| Crystal | Space group | Functional | Remark | Result |
|---|---|---|---|---|
| ZrMo2SnSe8 | No. 10 | GFN1-xTB (tight binding) | doubtful: it relaxed to a cell whose proportions differ from the given one's by over 8% | lowest optical phonon at the zone centre (negative if imaginary) -155.7 cm⁻¹ |
| YSc2SnC | No. 123 | PBEsol | - | lowest optical phonon at the zone centre (negative if imaginary) 100.7 cm⁻¹ |
| Sc6PtTe2 | No. 189 | PET-OMAD-S (machine-learned potential) | - | lowest optical phonon at the zone centre (negative if imaginary) 71.46 cm⁻¹ |
| In3Al2P2As3 | Imm2 | PET-MAD-S 1.6+D3(BJ) (machine-learned potential) | - | lowest optical phonon at the zone centre (negative if imaginary) 48.23 cm⁻¹ |
| Mn4CuAl5 | No. 123 | PET-OMat-S (machine-learned potential) | - | lowest optical phonon at the zone centre (negative if imaginary) 83.77 cm⁻¹ |
| NiSn8 | P-62m | PET-OMat-S (machine-learned potential) | - | lowest optical phonon at the zone centre (negative if imaginary) 34.43 cm⁻¹ |
| CaZrO3 | No. 127 | MACE-MPA-0 (machine-learned potential) | - | lowest optical phonon at the zone centre (negative if imaginary) -116.1 cm⁻¹ |
| C6H10N2O4 | Ibam | HSE06+D3(BJ) | - | lowest optical phonon at the zone centre (negative if imaginary) 62.15 cm⁻¹ |
| Nb2TaC2 | C2/c | PBEsol | - | lowest optical phonon at the zone centre (negative if imaginary) 146.3 cm⁻¹ |
| BiSbSe2Te | No. 166 | PET-OMat-S+D3(BJ) (machine-learned potential) | - | lowest optical phonon at the zone centre (negative if imaginary) 22.74 cm⁻¹ |
| Mo3Al2 | No. 127 | PBEsol | - | lowest optical phonon at the zone centre (negative if imaginary) 66.82 cm⁻¹ |
| CdMnSe2 | No. 160 | PBEsol | not the ground state | lowest optical phonon at the zone centre (negative if imaginary) 38.39 cm⁻¹ |
| YGaSn | No. 191 | SevenNet-0 (machine-learned potential) | doubtful: it relaxed to a cell whose proportions differ from the given one's by over 8% | lowest optical phonon at the zone centre (negative if imaginary) -85.72 cm⁻¹ |
| Pb3Ge2O7 | No. 167 | SevenNet-0 (machine-learned potential) | - | lowest optical phonon at the zone centre (negative if imaginary) 16.00 cm⁻¹ |
| WIr2Co | No. 38 | PBEsol | - | lowest optical phonon at the zone centre (negative if imaginary) 106.2 cm⁻¹ |
| In4BP5 | No. 119 | MACE-MPA-0 (machine-learned potential) | - | lowest optical phonon at the zone centre (negative if imaginary) 50.14 cm⁻¹ |
| NaGaBi | C2/m | PET-OMat-S (machine-learned potential) | - | lowest optical phonon at the zone centre (negative if imaginary) 39.34 cm⁻¹ |
| Zr2VGe6 | No. 21 | PBEsol | - | lowest optical phonon at the zone centre (negative if imaginary) 91.70 cm⁻¹ |
| Ir7In | Fm-3m | PBEsol | - | lowest optical phonon at the zone centre (negative if imaginary) 85.56 cm⁻¹ |
| LaFe2Ga | No. 194 | PBEsol | - | lowest optical phonon at the zone centre (negative if imaginary) 33.87 cm⁻¹ |
| Y3Si2C2 | No. 139 | SevenNet-l3i5 (machine-learned potential) | - | lowest optical phonon at the zone centre (negative if imaginary) 80.22 cm⁻¹ |
| RbMgAuTe2 | No. 119 | PBEsol | - | lowest optical phonon at the zone centre (negative if imaginary) 13.28 cm⁻¹ |
| K2S5 | No. 12 | PBEsol | - | lowest optical phonon at the zone centre (negative if imaginary) -101.7 cm⁻¹; mean electronic relative permittivity 7.223; long-wavelength refractive index (mean over directions) 2.688 |
| YAg2Al2 | No. 139 | GAM | doubtful: it relaxed to a cell whose proportions differ from the given one's by over 8% | lowest optical phonon at the zone centre (negative if imaginary) 91.08 cm⁻¹ |